Computed values

[r2SCAN] VMoF6 (R-3), +1.5% strain applied along the [11-20] axis (remark: without LO-TO splitting): highest optical phonon frequency at Γ = 529 cm⁻¹
[PBEsol] MgHgGe2As4 (I-4), -1.2% strain applied along the [001] axis (remark: without LO-TO splitting): highest optical phonon frequency at Γ = 292 cm⁻¹